Computed values

Si(100)-(2×1):H with one H per dimer atom, reaction Si2H6 → SiH2(SiH3)* + H* (opening one of the surface's Si-Si bonds), 1.18 nm² supercell / r²SCAN+rVV10 / Si-Si separation at the saddle point (bond formed in the reaction) 3.30 Å / H–Si separation at the saddle point for the bond that forms 1.68 Å / Si–H separation at the saddle point for the bond that breaks 1.57 Å / Si-Si distance at the transition state, for a bond that the reaction breaks 3.49 Å / lower bound on the imaginary frequency of the transition state 159 cm-1